Within rev-vdW-DF2//r2SCAN+rVV10, the reaction GaCl* + F* + HCl(g) → GaCl2* + HF(g) at a top Ga atom (originally bonded to 5 F) on five-coordinate site of GaF3(01-12) (2.01 nm² surface cell) (remark: not checked against measurements; a state may be metastable) is found to have a reaction energy of the ligand uptake step of 0.21 eV.

Within transition-state theory on HSE06-D3(BJ)//r2SCAN+rVV10, the etch step (*Ge)2(*GeH)Si(OH) + HF(g) + HF(g) → (*Ge)2(*GeH)SiF + HF(g) + H2O(g) (HF replacing OH, with a second HF as the proton's relay) on (OH + H)/Si0.5Ge0.5(100) (one Si–OH and one Ge–H per dimer, alternate sides of the row) (Si site with initial bond lengths Si-O 1.66 Å and Si-Ge 2.39, 2.39, 2.46 Å, breaking the 1.66 Å bond, 1.22 nm² cell) (remark: r2SCAN+rVV10 missed its lab check on barriers; one random arrangement of the alloy) is found to have a log₁₀ of the surface reaction rate constant k (s⁻¹) from the adsorbed state at 25 °C of -3.2, a log₁₀ of the surface reaction rate constant k (s⁻¹) from the adsorbed state at 250 °C of 3.2 and a log₁₀ of the surface reaction rate constant k (s⁻¹) from the adsorbed state at 600 °C of 6.5.

Within HSE06 ΔSCF on r2SCAN geometries, an O atom (of a hydroxyl; neighbours Zn at 1.96 Å (which has 4 O), Zn at 1.99 Å (5 O), In at 2.21 Å (4 O); H at 0.979 Å; 0.98 Å from the defect) at interstitial H (charge -1; as a hydroxyl; nearest metals Zn at 2.4 Å, Zn at 2.6 Å, Zn at 2.6 Å, Ga at 2.7 Å and In at 2.7 Å) in amorphous 1:1:4 indium-gallium-zinc oxide (remark: a learned potential made the glass; the structure isn't a minimum in HSE06; it may ionize in a larger cell; metals trap two of the electrons, and in HSE06 such forms are almost never as stable as charge +1; without the cell's charged background, about 0.2 eV higher per unit of positive charge) is found to have a ΔE_B(O 1s) with respect to the pristine-film O average of 0.31 eV.

diffusion of the Mo self-interstitial along the (211) twin boundary in C11b MoSi2 was studied in PBEsol (remark: not checked against measurements; the defect's lowest form includes an antisite, and might come apart), where its point-defect segregation energy from bulk MoSi2 (negative if exothermic) equals -5.25 eV.